Simulation summary

Formula  Case  Method  Remark  Result
reaction SiN(C(CH3)(NCH(CH3)2))(CH(CH3)2)* → iPr-amd* + Si* on Si-terminated NiSi2(111)  iPr-amd: N,N'-diisopropylacetamidinate  optB88-vdW//rev-vdW-DF2  the same calculation in rev-vdW-DF2 missed its lab check  activation energy from the adsorbed reactant 0.83 eV
the reaction SiO* → O* + Si* on Mo(111)  -  RPBE//rev-vdW-DF2  -  activation energy from the adsorbed reactant 0.51 eV; transition-state energy relative to the gas-phase reactant -3.13 eV
reaction Ti(N(CH3)2)2N* → Ti(N(CH3)2)2* + N* on N/Ti-terminated TiN(100)  -  rev-vdW-DF2  this method missed its lab check; the program warned about an electronic state  activation energy from the adsorbed reactant 3.08 eV
reaction Co(acac)3* → Co(CH3C(O)CHC(CH2)O)(acac)2* + H* on Co/Si-terminated CoSi(100)  acac: acetylacetonate  RPBE//rev-vdW-DF2  the reactant is unbound in this method, so this means little  activation energy from the adsorbed reactant 1.01 eV
the reaction CHNH* → HCN* + H* on N-terminated ε-TaN(10-11)  -  r2SCAN+rVV10//rev-vdW-DF2  the same calculation in rev-vdW-DF2 missed its lab check  activation energy from the adsorbed reactant 1.21 eV
the reaction AlCl* → Al* + Cl* on Ir(111)  -  RPBE//rev-vdW-DF2  -  activation energy from the adsorbed reactant 1.66 eV; transition-state energy relative to the gas-phase reactant -1.44 eV
reaction Al(N(CH3)2)2* → Al(N(CH3)2)* + N(CH3)2* on Al-terminated Al3Ta(110)  -  optB88-vdW//rev-vdW-DF2  the same calculation in rev-vdW-DF2 missed its lab check  activation energy from the adsorbed reactant 1.02 eV
the reaction HCOOH* → CHOH* + O* on W(110)  -  optB88-vdW//rev-vdW-DF2  the same calculation in rev-vdW-DF2 missed its lab check  activation energy from the adsorbed reactant 0.34 eV; transition-state energy relative to the gas-phase reactant -1.47 eV
H2O* → OH* + H* on the Ni/Si-terminated NiSi(010) surface (lattice parameters b < a < c)  -  rev-vdW-DF2  this method missed its lab check  activation energy from the adsorbed reactant 0.15 eV; transition-state energy relative to the gas-phase reactant -0.45 eV
the reaction RuCp2* → Ru(cyclo[CCHCHCHCH])(Cp)* + H* on Ru(0001)  -  RPBE//rev-vdW-DF2  the reactant is unbound in this method, so this means little  activation energy from the adsorbed reactant 0.23 eV
the reaction Al(EtCp)Cl* → Al(EtCp)* + Cl* on Al-terminated RuAl(100)  -  RPBE//rev-vdW-DF2  -  activation energy from the adsorbed reactant 0.16 eV
reaction Sc(cyclo[CCHCHCHCH])* → Sc* + cyclo[CCHCHCHCH]* on Al/Sc-terminated Al3Sc(111) precovered with 13.8 Al per nm²  1.16 nm² surface supercell  optB88-vdW//rev-vdW-DF2  the same calculation in rev-vdW-DF2 missed its lab check on clean surfaces' barriers; the surface itself rearranges; DFT didn't follow the whole path  activation energy from the adsorbed reactant 2.49 eV
surface reaction Mo(NH)Cl2(ads) → MoNCl2(ads) + H(ads) on the Mo/N-terminated (001) plane of β-Mo2N  -  RPBE//rev-vdW-DF2  the barrier may be too low, as DFT didn't follow the whole path  activation energy from the adsorbed reactant 0.87 eV
bond scission of adsorbed CH3NH that gives CH3* and NH* on the Si-terminated (111) surface of CoSi2  -  RPBE//rev-vdW-DF2  -  activation energy from the adsorbed reactant 2.41 eV
decomposition of chemisorbed or physisorbed AlClF to surface-bound AlF and Cl on Al/Co-terminated CoAl(110)  -  RPBE//rev-vdW-DF2  -  activation energy from the adsorbed reactant 0.24 eV
loss of one H atom from adsorbed AlH(CH3)2F to the surface, forming Al(CH3)2F* and H*, on Al-terminated Al3Ti(110)  -  optB88-vdW//rev-vdW-DF2  the same calculation in rev-vdW-DF2 missed its lab check  activation energy from the adsorbed reactant 0.24 eV
the reaction Si2H6* → SiH3SiH2* + H* on Si-terminated C49-TiSi2(021) (axes a < c < b)  -  optB88-vdW//rev-vdW-DF2  the same calculation in rev-vdW-DF2 missed its lab check  activation energy from the adsorbed reactant 0.14 eV; transition-state energy relative to the gas-phase reactant -0.25 eV
the reaction AlH3* → AlH2* + H* on Al/Ni-terminated NiAl(110)  -  rev-vdW-DF2  this method missed its lab check  activation energy from the adsorbed reactant 0.03 eV; transition-state energy relative to the gas-phase reactant -2.09 eV
the reaction CCH2CHC* → CCHCHC* + H* on Rh(211)  -  optB88-vdW//rev-vdW-DF2  the same calculation in rev-vdW-DF2 missed its lab check  activation energy from the adsorbed reactant 0.74 eV
Al(CH3)Cl2* → AlCl2* + CH3* on Cu(111)  -  rev-vdW-DF2  this method missed its lab check  activation energy from the adsorbed reactant 0.72 eV; transition-state energy relative to the gas-phase reactant -0.48 eV
SiI2N(CH3)2(ads) → SiIN(CH3)2(ads) + I(ads) on Si-terminated tetragonal MoSi2(112)  -  rev-vdW-DF2  this method missed its lab check; the saddle has no imaginary mode on a rigid slab  activation energy from the adsorbed reactant 0.03 eV
cyclo[CH(SiH)CHCHCHCH]* → cyclo[CH(Si)CHCHCHCH]* + H* on Ni-terminated δ-Ni2Si(100) (axes b < a < c)  -  optB88-vdW//rev-vdW-DF2  the same calculation in rev-vdW-DF2 missed its lab check  activation energy from the adsorbed reactant 0.06 eV
CH3NH(ads) → CH3(ads) + NH(ads) on ScSi(010) (Sc/Si termination, cell axes c < a < b)  -  rev-vdW-DF2  this method missed its lab check  activation energy from the adsorbed reactant 1.82 eV
reaction AlClI(a) → AlI(a) + Cl(a) on Al-terminated γ-TiAl(110)  -  r2SCAN+rVV10//rev-vdW-DF2  the same calculation in rev-vdW-DF2 missed its lab check; the slab's lower magnetic state isn't used  activation energy from the adsorbed reactant 0.39 eV
decomposition of surface-bound CH3NHCH2C to surface-bound CH3NHCHC and hydrogen adatom on Ni(111)  -  optB88-vdW//rev-vdW-DF2  the same calculation in rev-vdW-DF2 missed its lab check  activation energy from the adsorbed reactant 0.75 eV
reaction SiH3CH3* → SiH2CH3* + H* on Si-terminated ZrSi2(021) (axes c < a < b)  -  r2SCAN+rVV10//rev-vdW-DF2  the same calculation in rev-vdW-DF2 missed its lab check; DFT didn't follow the whole path  activation energy from the adsorbed reactant 0.24 eV; transition-state energy relative to the gas-phase reactant -0.23 eV
CHCCCH* → 2 CHC* on the Si-terminated IrSi(011) surface (b < a < c)  -  RPBE//rev-vdW-DF2  the barrier may be too low, as DFT didn't follow the whole path  activation energy from the adsorbed reactant 1.69 eV; transition-state energy relative to the gas-phase reactant -0.31 eV
the reaction SiCl2N(CH3)2* → N(CH3)2* + SiCl2* on Si-terminated TaSi2(10-12)  -  optB88-vdW//rev-vdW-DF2  the same calculation in rev-vdW-DF2 missed its lab check; the barrier may be far too high, as the path may not begin at the reactant's lowest pose  activation energy from the adsorbed reactant 0.89 eV
fragmentation SiClCH3(a) → CH3(a) + SiCl(a) on (210)-oriented TiSi with silicon termination (axis convention b < c < a)  -  optB88-vdW//rev-vdW-DF2  the same calculation in rev-vdW-DF2 missed its lab check  activation energy from the adsorbed reactant 1.23 eV
the reaction BO* → B* + O* on Al/Ir-terminated IrAl(110)  -  rev-vdW-DF2  this method missed its lab check  activation energy from the adsorbed reactant 1.78 eV
surface reaction Rh(CO)2(a) → Rh(CO)(a) + CO(a) on Si-terminated MnP-structured RhSi(011) (axes b < a < c)  -  r2SCAN+rVV10//rev-vdW-DF2  the same calculation in rev-vdW-DF2 missed its lab check  activation energy from the adsorbed reactant 1.05 eV
dissociation of adsorbed C2H4 into 2 adsorbed CH2 on the Al/Rh-terminated RhAl(110) surface  -  RPBE//rev-vdW-DF2  -  activation energy from the adsorbed reactant 2.06 eV; transition-state energy relative to the gas-phase reactant 1.61 eV